{"compound": "HgBe7Po4Te4", "space_group": "C2", "method": "DFT (r2SCAN)", "volume [Å³ per atom]": 25.3}
{"compound": "ZrIn4Se6", "space_group": "P-3m1", "method": "hybrid DFT (HSE06)", "calculated band gap [eV]": 1.00}
{"compound": "(1 1 0)-oriented In2Ni2O7 surface", "space_group": "Fd-3m", "system": "spin polarization neglected", "method": "DFT (r2SCAN)", "surface energy [J/m²]": 1.60}
{"compound": "Ru4YLaSi4", "space_group": "P4mm", "method": "DFT (r2SCAN)", "formation energy [eV per atom]": -0.81}
{"compound": "ReScC2", "space_group": "R3m", "method": "DFT (r2SCAN)", "magnetic moment [μB per atom]": 0.00}
{"compound": "GdGaO3", "space_group": "Pnma", "method": "hybrid DFT (HSE06)", "volume [Å³ per atom]": 11.2}
{"compound": "Cu3Ga3Te4Se2", "space_group": "C2", "system": "(501) surface", "method": "r2SCAN+rVV10", "surface energy [J/m²]": 0.53}
{"compound": "TiTaW3Cd", "space_group": "P4/nmm", "method": "DFT (r2SCAN)", "shear modulus [GPa]": 89, "Young's modulus [GPa]": 228}
{"compound": "Y8O12F2", "space_group": "C2/m", "method": "a learned potential, at 300 K with vibrations, on a structure that the potential relaxed and DFT didn't", "volume at 300 K with vibrations by a learned potential [Å³ per atom]": 13.20}
{"compound": "Cd3MgO4", "space_group": "Pmn21", "method": "DFT (r2SCAN)", "shear modulus [GPa]": 23, "Young's modulus [GPa]": 64}
{"compound": "(0 0 1)-oriented ZnNi3Cr8 surface", "space_group": "C2/m", "method": "DFT (r2SCAN)", "work function [eV]": 4.42}
{"compound": "Ni4YGe", "space_group": "P6222", "method": "DFT (r2SCAN)", "volume [Å³ per atom]": 13.7}
{"compound": "AgNdLi2OTeS", "space_group": "Pmmn", "method": "r2SCAN+rVV10", "density [g/cm³]": 5.50, "energy above competing phases [meV/atom]": 52}
{"compound": "orthorhombic Cu3YBa2O7", "system": "neutral O monovacancy (V_{O})", "method": "DFT (r2SCAN)", "change of the net moment by a vacancy [μB]": 0.00}
{"compound": "Co3FeTa4Ge4", "space_group": "P-43m", "method": "DFT (r2SCAN)", "largest atomic moment [μB]": 1.29, "magnetisation [T]": 0.06, "size of the spin polarisation at Fermi level [%]": 100, "lead of parallel spins over the best other order [meV per magnetic atom]": 26}
{"compound": "Hg2AgBa2RbSe2S2F2", "space_group": "C2/m", "method": "G0W0 with spin-orbit coupling", "calculated band gap [eV]": 2.70}
{"compound": "(1 0 1)-oriented ScCdYTe4 surface", "space_group": "Imma", "method": "r2SCAN+rVV10", "surface energy [J/m²]": 0.60}
{"compound": "Zr10Te11", "space_group": "R3m", "system": "(0001) surface", "method": "DFT (r2SCAN)", "surface energy [J/m²]": 0.07}
{"compound": "N8H32ClO32I7", "space_group": "P-4", "method": "HSE06+D3", "calculated band gap [eV]": 4.18}
{"compound": "(1 0 0)-oriented Be2TeSe surface", "space_group": "Pmc21", "method": "r2SCAN+rVV10", "surface energy [J/m²]": 0.53}
{"compound": "Pr4Sr3O9", "space_group": "P-3m1", "method": "DFT (r2SCAN)", "formation energy [eV per atom]": -3.34}
{"compound": "Nb6Hf10C15", "space_group": "Im-3m", "method": "DFT (r2SCAN)", "formation energy [eV per atom]": -0.93}
{"compound": "CuKRbP", "space_group": "Pnma", "method": "hybrid DFT (HSE06)", "calculated band gap [eV]": 1.74}
{"compound": "SnLi2Te2", "space_group": "Pnma", "method": "r2SCAN+rVV10", "magnetic moment [μB per atom]": 0.00}
{"compound": "TaHfLaO6", "space_group": "P312", "method": "hybrid DFT (HSE06)", "calculated least direct gap [eV]": 6.01}
{"compound": "CoMn2As3", "space_group": "R-3m", "method": "DFT (r2SCAN)", "magnetic moment [μB per atom]": 1.37}
{"compound": "Ti10O19", "space_group": "C2/m", "method": "DFT (PBEsol)", "magnetic moment [μB per atom]": 0.00}
{"compound": "RuY6Te2", "space_group": "P-62m", "method": "r2SCAN+rVV10", "mean surface energy of the equilibrium shape [J/m²]": 0.93, "share of the equilibrium shape on its main form of face [%]": 63, "flatness of the equilibrium shape": 1, "elongation of the equilibrium shape": 1.5, "sphericity of the equilibrium shape": 0.91, "formation energy of a 5 nm particle [eV per atom]": -0.630}
{"compound": "Co2TiSi4O12", "space_group": "P-1", "method": "r2SCAN+U+rVV10", "volume [Å³ per atom]": 11.8}
{"compound": "ThAgCsTe3", "space_group": "Cmcm", "method": "DFT (r2SCAN)", "magnetic moment [μB per atom]": 0.00}
{"compound": "CdP2Se3", "space_group": "P3", "method": "r2SCANh", "calculated band gap [eV]": 2.28}
{"compound": "La4AlN3", "space_group": "P4/nmm", "method": "DFT (r2SCAN)", "density [g/cm³]": 6.12, "cohesive energy [eV/atom]": 5.46, "states at Fermi level [per eV per atom]": 0.354}